DFT results

LaNi5In (P63/mmc) by DFT-r2SCAN => principal EFG component Vzz at the In site -2.75 ×10²¹ V/m², In quadrupolar asymmetry parameter ηQ 0.00, absolute value of eQV_zz/h at the indium nucleus 51.4 MHz, highest pure quadrupole resonance frequency of indium 8.57 MHz
Mn2O3(OH) (Pmc21, #26) by r2SCAN+U => principal EFG component Vzz at the H site 2.96 ×10²¹ V/m², H quadrupolar asymmetry parameter ηQ 0.04, absolute value of eQV_zz/h at the hydrogen nucleus 0.204 MHz, highest pure quadrupole resonance frequency of hydrogen 0.155 MHz
Cu5As (Cmme, #67) by DFT-r2SCAN => principal EFG component Vzz at the As site 2.67 ×10²¹ V/m², As quadrupolar asymmetry parameter ηQ 0.24, absolute value of eQV_zz/h at the arsenic nucleus 20.0 MHz, highest pure quadrupole resonance frequency of arsenic 10.1 MHz
VRh6Zn (P4/mmm, #123) by DFT-r2SCAN => principal EFG component Vzz at the V site 0.09 ×10²¹ V/m², V quadrupolar asymmetry parameter ηQ 0.00, absolute value of eQV_zz/h at the vanadium nucleus 0.112 MHz, highest pure quadrupole resonance frequency of vanadium 0.024 MHz, principal EFG component Vzz at the Zn site 1.09 ×10²¹ V/m², Zn quadrupolar asymmetry parameter ηQ 0.00
FeAuO3 (C2/m) by r2SCAN+U => principal EFG component Vzz at the Fe site 4.39 ×10²¹ V/m², Fe quadrupolar asymmetry parameter ηQ 0.93
Zn2MnCl6 (C2/c, #15) by r2SCAN+U+rVV10 => principal EFG component Vzz at the Zn site 2.06 ×10²¹ V/m², Zn quadrupolar asymmetry parameter ηQ 0.32, absolute value of eQV_zz/h at the zinc nucleus 6.06 MHz, highest pure quadrupole resonance frequency of zinc 1.78 MHz, principal EFG component Vzz at the Mn site 1.25 ×10²¹ V/m², Mn quadrupolar asymmetry parameter ηQ 0.67
KMgCrF6 (P-31c) by r2SCAN+U => principal EFG component Vzz at the K site -1.98 ×10²¹ V/m², K quadrupolar asymmetry parameter ηQ 0.00, absolute value of eQV_zz/h at the potassium nucleus 2.89 MHz, highest pure quadrupole resonance frequency of potassium 1.44 MHz, principal EFG component Vzz at the Mg site 0.60 ×10²¹ V/m², Mg quadrupolar asymmetry parameter ηQ 0.00
LiAgSb2Se4 (P2/m, #10) by DFT-r2SCAN => principal EFG component Vzz at the Li site 0.00 ×10²¹ V/m², principal EFG component Vzz at the Ag site 0.35 ×10²¹ V/m², Ag quadrupolar asymmetry parameter ηQ 0.19
AgZn2InS4 (I-42m) by DFT-r2SCAN => principal EFG component Vzz at the Ag site -1.23 ×10²¹ V/m², Ag quadrupolar asymmetry parameter ηQ 0.00, principal EFG component Vzz at the Zn site 1.49 ×10²¹ V/m², Zn quadrupolar asymmetry parameter ηQ 0.00, absolute value of eQV_zz/h at the zinc nucleus 4.39 MHz, highest pure quadrupole resonance frequency of zinc 1.32 MHz
Ca2MgPt4Si3 (P-4m2) by DFT-r2SCAN => principal EFG component Vzz at the Ca site 1.44 ×10²¹ V/m², Ca quadrupolar asymmetry parameter ηQ 0.12, absolute value of eQV_zz/h at the calcium nucleus 1.42 MHz, highest pure quadrupole resonance frequency of calcium 0.303 MHz, principal EFG component Vzz at the Mg site 0.63 ×10²¹ V/m², Mg quadrupolar asymmetry parameter ηQ 0.00
Na3LaU2N6 (C2/m, #12) by DFT-r2SCAN => principal EFG component Vzz at the La site 27.2 ×10²¹ V/m², La quadrupolar asymmetry parameter ηQ 0.99, absolute value of eQV_zz/h at the lanthanum nucleus 135 MHz, highest pure quadrupole resonance frequency of lanthanum 25.9 MHz, principal EFG component Vzz at the U site 67.9 ×10²¹ V/m², U quadrupolar asymmetry parameter ηQ 0.54
CsMn2P6O18 (P-1, #2) by r2SCAN+U => principal EFG component Vzz at the Cs site 6.48 ×10²¹ V/m², Cs quadrupolar asymmetry parameter ηQ 0.31, absolute value of eQV_zz/h at the cesium nucleus 0.537 MHz, highest pure quadrupole resonance frequency of cesium 0.114 MHz